Calculations on an O atom (bonded to 2 In and 1 Ga; 3.24 Å from the defect) at interstitial H (charge -1; as a hydroxyl; nearest metals Zn at 2.6 Å, In at 2.7 Å, Ga at 2.7 Å, Zn at 2.8 Å and Ga at 2.9 Å) in reduced-density amorphous InGaZnO₄ (ρ = 4.75 g cm⁻³) with LAK on r2SCAN geometries (remark: such values missed their lab check; a learned potential made the glass; metals trap two of the electrons, and in HSE06 such forms are almost never as stable as charge +1; includes a lasting rearrangement of the glass) yield a NQCC C_Q for ¹⁷O of 4.26 MHz.